{"compound": "a-In-Zn-O (cation ratio In:Zn = 2:1)", "system": "In atom (neighbours O at 2.07, 2.10, 2.11 and 2.33 Å; nearest metal In at 3.09 Å; 2.16 Å from the defect) at an O vacancy holding one H (charge 0; as H on metal; the missing O was bonded to 4 In; nearest metals In at 2.0 Å, In at 2.2 Å, In at 2.2 Å, In at 2.7 Å and Zn at 3.6 Å)", "method": "DFT-r2SCAN", "remark": "a learned potential made the glass; it may ionize in a larger cell; this form is never the stable one in HSE06", "site-projected s spin magnetisation (PAW sphere) [electrons]": 0.039, "on-site p spin magnetisation within the PAW radius [electrons]": 0.034, "d-orbital spin population in the atom's PAW sphere [electrons]": 0.007}
{"compound": "underdense amorphous InGaZnO4 of density 5.53 g/cm³", "system": "O atom (neighbours Zn at 2.05 Å (which has 4 O), In at 2.06 Å (5 O), In at 2.10 Å (4 O), Zn at 2.16 Å (5 O); 3.43 Å from the defect) at an O vacancy holding one H (charge 0; as H on metal; the missing O was bonded to 2 In and 1 Ga; nearest metals In at 1.9 Å, Ga at 2.0 Å, In at 2.2 Å, Zn at 3.9 Å and Zn at 3.9 Å)", "method": "LAK on r²SCAN geometries", "remark": "a learned potential made the glass; this form is never the stable one in HSE06", "site-projected s spin magnetisation (PAW sphere) [electrons]": 0.005, "on-site p spin magnetisation within the PAW radius [electrons]": 0.063}
{"compound": "non-crystalline In–Ga–Zn oxide with [In]:[Ga]:[Zn] = 1:3:6", "system": "Zn atom (neighbours O at 1.94, 1.96 and 2.10 Å; nearest metal In at 2.94 Å; 4.8 Å from the defect) with the most spin in its sphere at an O vacancy holding one H (charge 0; as H on metal; the missing O was bonded to 1 In and 2 Zn; nearest metals Zn at 1.8 Å, In at 2.2 Å, Zn at 2.5 Å, Zn at 2.8 Å and Zn at 3.0 Å)", "method": "LAK on r²SCAN geometries", "remark": "a learned potential made the glass; it may ionize in a larger cell; this form is never the stable one in HSE06", "site-projected s spin magnetisation (PAW sphere) [electrons]": 0.076, "on-site p spin magnetisation within the PAW radius [electrons]": 0.056, "d-orbital spin population in the atom's PAW sphere [electrons]": -0.005}
{"compound": "a-Ga-Zn-O (cation ratio Ga:Zn = 2:1)", "system": "Ga atom (neighbours O at 1.83, 1.86 and 1.88 Å; nearest metal Ga at 3.12 Å; 1.86 Å from the defect) with the most spin in its sphere at an O vacancy (charge +1; the missing O was bonded to 3 Ga; nearest metals Ga at 1.9 Å, Ga at 2.1 Å, Ga at 2.4 Å, Ga at 2.8 Å and Zn at 3.1 Å)", "method": "LAK on r²SCAN geometries", "remark": "a learned potential made the glass; this form is never the stable one in HSE06", "site-projected s spin magnetisation (PAW sphere) [electrons]": 0.094, "on-site p spin magnetisation within the PAW radius [electrons]": 0.091, "d-orbital spin population in the atom's PAW sphere [electrons]": 0.008}
{"compound": "a-Ga-Zn-O (cation ratio Ga:Zn = 1:5)", "system": "O atom (neighbours Ga at 1.82 Å (which has 4 O), Ga at 1.89 Å (3 O), Zn at 2.22 Å (4 O), Zn at 2.35 Å (4 O); 3.77 Å from the defect) at an O vacancy holding one H (charge 0; as H on metal; the missing O was bonded to 2 Ga and 1 Zn; nearest metals Ga at 1.9 Å, Ga at 2.0 Å, Ga at 2.5 Å, Zn at 2.5 Å and Zn at 3.1 Å)", "method": "DFT-r2SCAN", "remark": "a learned potential made the glass; this form is never the stable one in HSE06", "site-projected s spin magnetisation (PAW sphere) [electrons]": 0.002, "on-site p spin magnetisation within the PAW radius [electrons]": 0.061}
{"compound": "amorphous In-Ga-Zn oxide (In:Ga:Zn = 10:1:1)", "system": "In atom (neighbours O at 2.06, 2.10, 2.15, 2.23 and 2.33 Å; nearest metal In at 2.96 Å; 2.34 Å from the defect) at an O vacancy (charge +1; the missing O was bonded to 2 In and 1 Ga; nearest metals Ga at 2.0 Å, In at 2.3 Å, In at 2.7 Å, Zn at 3.6 Å and Ga at 3.8 Å)", "method": "DFT-r2SCAN", "remark": "a learned potential made the glass; this form is never the stable one in HSE06", "site-projected s spin magnetisation (PAW sphere) [electrons]": 0.015, "on-site p spin magnetisation within the PAW radius [electrons]": 0.019, "d-orbital spin population in the atom's PAW sphere [electrons]": 0.006}
{"compound": "non-crystalline In–Ga–Zn oxide with [In]:[Ga]:[Zn] = 1:2:1", "system": "O atom (neighbours Ga at 1.81 Å (which has 3 O), Zn at 1.98 Å (4 O), In at 2.12 Å (5 O); 2.99 Å from the defect) at an O vacancy (charge +1; the missing O was bonded to 1 In, 2 Ga and 1 Zn; nearest metals Ga at 1.8 Å, In at 1.9 Å, Ga at 2.1 Å, Zn at 2.5 Å and Zn at 3.5 Å)", "method": "HSE06 on r²SCAN geometries", "remark": "a learned potential made the glass; this form is never the stable one in HSE06", "site-projected s spin magnetisation (PAW sphere) [electrons]": 0.005, "on-site p spin magnetisation within the PAW radius [electrons]": 0.065}
{"compound": "a-Ga-Zn-O (cation ratio Ga:Zn = 1:1)", "system": "Zn atom (neighbours O at 1.93, 1.95, 1.98 and 2.11 Å; H at 2.21 Å; nearest metal Ga at 2.98 Å; 2.21 Å from the defect) at interstitial H (charge 0; as H on metal; nearest metals Zn at 1.8 Å, Zn at 1.9 Å, Zn at 2.2 Å, Zn at 2.6 Å and Zn at 2.8 Å)", "method": "HSE06 on r²SCAN geometries", "remark": "a learned potential made the glass; the structure isn't a minimum in HSE06; this form is never the stable one in HSE06", "site-projected s spin magnetisation (PAW sphere) [electrons]": -0.005, "on-site p spin magnetisation within the PAW radius [electrons]": -0.004, "d-orbital spin population in the atom's PAW sphere [electrons]": 0.012}